Computed values

HSE06-D3(BJ)//r²SCAN+rVV10 predicts that the reaction O-H* + MoCl5 → O-MoCl4* + HCl at a full inhibitor layer of acetylacetone (enol) (bound by Hacac + OH* → C5H7O2* + H2O; 3.3 per nm²) on a-HfO2 (6.7 OH/nm²) (1.19 nm² periodic slab model) (remark: not checked against measurements; a product has no bond to the surface, and might desorb; a surface atom is drawn up, over an unknown barrier; one patch of a glass that a learned potential made) has a reaction energy (from the separated reactants to the adsorbed products) of -1.46 eV and a reaction energy (from the separated reactants to the separated products) of -1.26 eV.
optB88-vdW//r²SCAN+rVV10 gives the reaction [C6H6N]* + Si(OH)(OtBu)3 → OH* + [C6H6N]Si(OtBu)3* (Si(OH)(OtBu)3 = tris(tert-butoxy)(hydroxy)silane) at a full inhibitor layer of aniline (bound by aniline → C6H6N* + ½ H2; 1.9 per nm²) on bare Ru(0001) slab (1.57 nm² periodic slab model) (remark: not checked against measurements) a reaction energy (from the separated reactants to the adsorbed products) of -0.81 eV.
r²SCAN+rVV10 gives the reaction C2H3O2* + N2H4 → AcOH + NHNH2* at a full inhibitor layer of acetic acid (bound by AcOH + OH* → C2H3O2* + H2O; 0.7 per nm²) on methylated amorphous SiO2 (a model of SiOCH), with 2.8 Si-CH3 and 1.4 OH per nm² (1.45 nm² cell) (remark: this method missed its lab check on layers' densities and losses; one patch of a glass that a learned potential made; the slab may have a lower form) a reaction energy (from the separated reactants to the adsorbed products) of -0.08 eV, a reaction energy (from the separated reactants to the separated products) of 0.42 eV and a desorption energy of the gaseous product of 0.50 eV.
optB88-vdW//r²SCAN+rVV10 gives the reaction [C6H6N]* + WOCl4 → Cl* + [C6H6N]WOCl3 at a full inhibitor layer of aniline (bound by aniline → C6H6N* + ½ H2; 4.5 per nm²) on bare TiN(100) surface (1.78 nm² periodic slab model) (remark: not checked against measurements; in the adsorbed product the ligand only bridges to the surface; other bonds change too) a reaction energy (from the separated reactants to the adsorbed products) of -0.35 eV.